compound & method & remark & energy of the substitutional Cu above the most stable state of Cu there [eV] & energy of the pair of substitutional Cu and a vacancy on Rh sites above the most stable state of Cu there [eV] & energy of the Cu interstitial or interstitialcy above the most stable state of Cu there [eV] \\
\hline
Cu diffusion in fcc Rh along the Σ3 (112) symmetric tilt grain boundary with tilt axis [1-10] & RPBE & the same calculation in r2SCAN missed its lab check & 0.00 & 1.41 & 1.69 \\